Computed values

aminated monoclinic HfO2(001), with 3.8 bridging NH2 and 3.8 bridging OH per nm², after adsorbing 1.9 HCl per nm², 1.05 nm² cell
functional: r2SCAN+rVV10
remark: a rebuilt layer, which a real surface needn't reach; from a provisional projection; the starting surface has a lower form
mean ICOHP of the intact back bonds to N, O before the modification (surface Hf bonded to 1 Cl of the added atoms): -4.70 eV
mean ICOHP of the intact back bonds to N, O after the modification (surface Hf bonded to 1 Cl of the added atoms): -4.55 eV